Computed values

Crystal	System	Theory	Remark	net per-cycle Co growth at 300 °C [atoms/nm²]	net per-cycle Si growth at 300 °C [atoms/nm²]
Co/Si-terminated (100) face of CoSi exposed in turn to Co(acac)3, Si$_2$Cl$_6$ and H$_2$ during thermal ALD of CoSi	doses: 10 Pa for 2 s then 100 Pa for 10 s then 100 Pa for 10 s, with 5 s purges, acac: acetylacetonate	a mean-field microkinetic model on rev-vdW-DF2 (worse than guessing on published processes)	this model missed its lab check; the model has no sink for the precursor's carbon, so any that stays limits growth; some by-products' volatility is assumed; self-limited growth, with solid SiC favoured	0.29	0.29
thermal-mode ALD of CoSi$_2$, step 1 Co(CH$_2$CHCH$_2$)(CO)$_3$, step 2 SiHCl$_3$, step 3 H$_2$, on the Si-terminated CoSi$_2$(111) growth surface	doses: 10 Pa for 2 s then 100 Pa for 10 s then 100 Pa for 10 s, with 5 s purges	a mean-field microkinetic model on r²SCAN+rVV10//rev-vdW-DF2 (worse than guessing on published processes)	this model missed its lab check; growth from the precursor alone may be false; the model has no sink for the precursor's carbon, so any that stays limits growth; saturation is unsure, as dense layers rebuild the surface; self-limited growth, off the film's composition, with solid SiO2 favoured	0.20	0.20